DFT results

When electrons as charge carriers in CaIn₂ (space group P6₃/mmc) is calculated with HSE06 with spin–orbit coupling, the absolute Seebeck coefficient S(T = 900 K) at doping level N = 1e+18 cm⁻³ is -33 uV/K, the absolute Seebeck coefficient S(T = 900 K) at doping level N = 1e+19 cm⁻³ is -34 uV/K, the absolute Seebeck coefficient S(T = 900 K) at doping level N = 1e+20 cm⁻³ is -37 uV/K and the absolute Seebeck coefficient S(T = 900 K) at doping level N = 1e+21 cm⁻³ is -49 uV/K.
When p-type transport in titanium disulfide (space group R-3m) is calculated with HSE06 with spin–orbit coupling, the absolute Seebeck coefficient S(T = 600 K) at doping level N = 1e+18 cm⁻³ is 502 uV/K, the absolute Seebeck coefficient S(T = 600 K) at doping level N = 1e+19 cm⁻³ is 354 uV/K, the absolute Seebeck coefficient S(T = 600 K) at doping level N = 1e+20 cm⁻³ is 178 uV/K and the absolute Seebeck coefficient S(T = 600 K) at doping level N = 1e+21 cm⁻³ is 53 uV/K.
When Na₃AuS₂ (space group R-3c) (at 300 K) is calculated with DFT-r2SCAN, the median mean free path of heat carriers is 24 nm, the median velocity of the phonons responsible for heat conduction is 1.8 km/s and the median τph (heat carriers) is 13 ps.
We ran r2SCAN+U on NaLaNiWO6 (space group P21/m) and found that its average volume per atom is 11.9 A^3/atom.
When C15 ScAl₂ is calculated with DFT-r2SCAN, the plasma energy ħω_p is 4.2 eV, the vF,rms is 0.46 ×10⁶ m/s, the total DOS at the Fermi level (both spins) is 0.56 per eV per atom, the electron-phonon coupling strength is 0.25, the transport electron-phonon coupling constant is 0.27 and the energy below which phonons contribute 50% of the transport coupling constant λtr is 26 meV.
When potassium tetrachlorogallate (space group Pnna) (at 300 K) is calculated with r2SCAN+rVV10, the lattice thermal conductivity κL in the a direction is 0.59 W/m·K, the b-direction phonon thermal conductivity kph is 0.53 W/m·K and the lattice part of the thermal conductivity along c is 0.39 W/m·K.
We ran DFT-r2SCAN on Sr₂Re₆S₁₁ (space group R-3c) (at 600 K) and found that its κL ∥ a (within one 100 nm grain) is 0.64 W/m·K, its lattice thermal conductivity along the b axis within a single 100 nm grain is 0.64 W/m·K and its phonon thermal conductivity in the c direction inside one 100 nm grain is 1.0 W/m·K.
When AlF3 (space group P4/nmm) is calculated with DFT-r2SCAN, the formation energy per atom is -3.85 eV atom⁻¹. In experiments on AlF3 (R-3c), the formation enthalpy is -1488 kJ/mol (298 K).